Calculated properties

TiBrCl (P4/nmm) / LDA / largest local magnetic moment (spin contribution) 1.851 μ_B
VCoMg2O6 (P21/m) / r²SCAN / largest local magnetic moment (spin contribution) 0.000 μ_B
Cr2NaKSe4 (C2/m), spins ferromagnetic / PBEsol / largest local magnetic moment (spin contribution) 2.800 μ_B
SnVTe4 (P2/m), +2.25% shear strain between [100] and [010] / HSEsol / largest local magnetic moment (spin contribution) 1.853 μ_B
Cu2SiO4 (I-42m) / r²SCAN (remark: not the ground state) / largest local magnetic moment (spin contribution) 0.689 μ_B
Mn2SrBaO6 (P-6m2), -2.4% uniaxial strain along [1-100] / r²SCAN (remark: not the ground state) / largest local magnetic moment (spin contribution) 2.803 μ_B / strain-induced change in total energy 3.842 meV/atom / axial stress under uniaxial loading (tensile positive) -3.666 GPa
VGdO4 (I41/amd), -1% biaxial strain in the (001) plane / PBE / largest local magnetic moment (spin contribution) 6.777 μ_B / strain-induced change in total energy 2.171 meV/atom / mean biaxial stress (tension positive) -2.227 GPa
GdAu (Pm-3m), at 4 GPa / LDA / largest local magnetic moment (spin contribution) 6.904 μ_B
R-phase FeBiO3 / revPBE (remark: not the ground state) / largest local magnetic moment (spin contribution) 4.007 μ_B [experimental value: ordered moment 3.8 μB (for Fe, approximate)]
Mn6CaO8 (Fm-3m) / PBE+U / largest local magnetic moment (spin contribution) 4.270 μ_B
CeB6 (Pm-3m) / PBE / largest local magnetic moment (spin contribution) 0.601 μ_B [experimental value: ordered moment 0.7 μB (CaB6 type, for Ce, 1.3 K)]
Ti3NbO8 (C222) / PBEsol / largest local magnetic moment (spin contribution) 0.030 μ_B
MnGeO4 (Cmmm) / PBE (remark: not the ground state) / largest local magnetic moment (spin contribution) 2.418 μ_B
BaGdBr5 (C2/c) / PBE+U / largest local magnetic moment (spin contribution) 6.860 μ_B
FeZnSSe (Cm), +0.8% biaxial strain in the (001) plane / vdW-DF-cx / largest local magnetic moment (spin contribution) 3.199 μ_B
sidorenkite (MnNa3CPO7), +2% uniaxial strain along [001] / mBJ / largest local magnetic moment (spin contribution) 4.587 μ_B